SrRh₂P₂ (P3₂21) by DFT (r2SCAN) -> pressure coefficient of the band gap dE_g/dP 11.8 meV/GPa, theoretical V(dE_g/dV) -1.45 eV, theoretical derivative of the smallest direct gap with respect to ln V -1.38 eV, hydrostatic bulk modulus 124 GPa